Simulation summary

Task: estimate the LAK on r2SCAN geometries result for an O atom (bonded to 2 In and 2 Zn; 3.72 Å from the defect) at interstitial H (charge -1; as a hydroxyl; nearest metals In at 2.4 Å, In at 2.5 Å, Ga at 2.9 Å, Ga at 2.9 Å and In at 3.1 Å) in amorphous oxide with a metal composition of In:Ga:Zn = 4:2:3 (remark: such values missed their lab check; a learned potential made the glass; it may ionize in a larger cell; metals trap two of the electrons, and in HSE06 such forms are almost never as stable as charge +1; includes a lasting rearrangement of the glass).
Answer: ¹⁷O C_Q 2.01 MHz

Q: What does HSE06 on r2SCAN geometries give for an O atom (bonded to 3 In and 1 Ga; 3.01 Å from the defect) at interstitial H (charge +1; as a hydroxyl; nearest metals In at 2.7 Å, In at 2.7 Å, In at 2.8 Å, In at 3.0 Å and In at 3.1 Å) in amorphous oxide with a metal composition of In:Ga:Zn = 4:1:1 (remark: such values missed their lab check; a learned potential made the glass; the structure isn't a minimum in HSE06; includes a lasting rearrangement of the glass)?
A: The ¹⁷O C_Q is 3.33 MHz.

Q: What does r2SCAN meta-GGA give for an O atom (bonded to 2 In and 2 Ga; 2.97 Å from the defect) at an O vacancy holding one H (charge -1; as H on metal; the missing O was bonded to 1 In, 1 Ga and 1 Zn; nearest metals Ga at 1.8 Å, Zn at 2.1 Å, In at 2.6 Å, Zn at 2.7 Å and Zn at 3.3 Å) in amorphous InGaZnO4 (remark: such values missed their lab check; a learned potential made the glass; it may ionize in a larger cell; metals trap two of the electrons, and in HSE06 such forms are almost never as stable as charge +1; includes a lasting rearrangement of the glass)?
A: The ¹⁷O C_Q is 2.84 MHz and the asymmetry η$_Q$ of the quadrupole coupling tensor is 0.69.

Q: What does LAK on r2SCAN geometries give for an O atom (bonded to 3 In and 1 Zn at 2.15 to 2.22 Å) in a-In-Zn-O (cation ratio In:Zn = 1:1) (defect-free, melt-quenched sample 4) (remark: such values missed their lab check; a learned potential made the glass)?
A: The ¹⁷O C_Q is 1.55 MHz.

Q: What does HSE06 on r2SCAN geometries give for an O atom (bonded to 2 Ga; to 1 In and 2 Ga without the defect; 3.49 Å from the defect) at an O vacancy (charge +2; the missing O was bonded to 1 In and 2 Ga; nearest metals In at 2.1 Å, Ga at 2.6 Å, Ga at 2.7 Å, Zn at 3.2 Å and In at 3.3 Å) in amorphous oxide with a metal composition of In:Ga:Zn = 2:1:1 (remark: such values missed their lab check; a learned potential made the glass)?
A: The ¹⁷O C_Q is 5.15 MHz.

Task: estimate the r2SCAN meta-GGA result for an O atom (neighbours Ga at 1.82 Å (which has 4 O), Zn at 2.00 Å (4 O), Zn at 2.09 Å (5 O), Ga at 2.14 Å (5 O); 3.15 Å from the defect) at an O vacancy holding two H (charge 0; as two H on metals; the missing O was bonded to 2 Ga and 1 Zn; nearest metals Ga at 1.8 Å, Zn at 2.0 Å, Zn at 2.5 Å, Zn at 2.6 Å and Zn at 3.5 Å) in a-Ga-Zn-O (cation ratio Ga:Zn = 1:2) (remark: such values missed their lab check; a learned potential made the glass; includes a lasting rearrangement of the glass).
Answer: ¹⁷O C_Q -2.99 MHz and asymmetry η$_Q$ of the quadrupole coupling tensor 0.21

Q: What does r2SCAN meta-GGA give for an O atom (bonded to 3 In and 1 Zn; 3.48 Å from the defect) at interstitial H (charge -1; as a hydroxyl; nearest metals In at 2.4 Å, In at 2.6 Å, In at 2.6 Å, In at 2.9 Å and In at 3.0 Å) in amorphous In-Zn oxide (In:Zn = 5:1) (remark: such values missed their lab check; a learned potential made the glass; it may ionize in a larger cell; metals trap two of the electrons, and in HSE06 such forms are almost never as stable as charge +1; includes a lasting rearrangement of the glass)?
A: The ¹⁷O C_Q is 1.89 MHz and the asymmetry η$_Q$ of the quadrupole coupling tensor is 0.72.

Q: What does r2SCAN meta-GGA give for an O atom (bonded to 3 In and 1 Zn at 1.98 to 2.34 Å) in a-In-Zn-O (cation ratio In:Zn = 2:1) (defect-free, melt-quenched sample 2) (remark: such values missed their lab check; a learned potential made the glass)?
A: The ¹⁷O C_Q is -1.77 MHz and the asymmetry η$_Q$ of the quadrupole coupling tensor is 0.15.

Q: What does r2SCAN meta-GGA give for an O atom (bonded to 2 Ga and 1 Zn; 2.43 Å from the defect) at an O vacancy holding one H (charge -1; as H on metal; the missing O was bonded to 2 In, 1 Ga and 1 Zn; nearest metals In at 2.0 Å, In at 2.2 Å, Ga at 2.2 Å, Zn at 2.3 Å and Ga at 3.5 Å) in amorphous In-Ga-Zn oxide (In:Ga:Zn = 1:3:2) (remark: such values missed their lab check; a learned potential made the glass; metals trap two of the electrons, and in HSE06 such forms are almost never as stable as charge +1)?
A: The ¹⁷O C_Q is 5.05 MHz and the asymmetry η$_Q$ of the quadrupole coupling tensor is 0.52.

Q: What does LAK on r2SCAN geometries give for an O atom (bonded to 2 In, 1 Ga and 1 Zn; 3.92 Å from the defect) at interstitial H (charge +1; as a hydroxyl; nearest metals In at 2.5 Å, Zn at 2.7 Å, In at 2.8 Å, Ga at 2.9 Å and In at 3.1 Å) in amorphous oxide with a metal composition of In:Ga:Zn = 2:1:2 (remark: such values missed their lab check; a learned potential made the glass; the sign means little, as η is near 1)?
A: The ¹⁷O C_Q is 2.81 MHz.

Q: What does HSE06 on r2SCAN geometries give for an O atom (bonded to 4 In; 3.44 Å from the defect) at an O vacancy (charge +2; the missing O was bonded to 3 In; nearest metals In at 2.2 Å, In at 2.6 Å, In at 2.7 Å, In at 3.4 Å and In at 3.7 Å) in amorphous In2O3 (remark: such values missed their lab check; a learned potential made the glass; includes a lasting rearrangement of the glass)?
A: The ¹⁷O C_Q is -3.04 MHz.

Q: What does LAK on r2SCAN geometries give for an O atom (bonded to 1 In and 2 Ga; 3.15 Å from the defect) at interstitial H (charge -1; as a hydroxyl; nearest metals In at 2.6 Å, In at 2.6 Å, In at 3.2 Å, Ga at 3.3 Å and Zn at 3.7 Å) in amorphous oxide with a metal composition of In:Ga:Zn = 3:1:1 (remark: such values missed their lab check; a learned potential made the glass; metals trap two of the electrons, and in HSE06 such forms are almost never as stable as charge +1)?
A: The ¹⁷O C_Q is 4.30 MHz.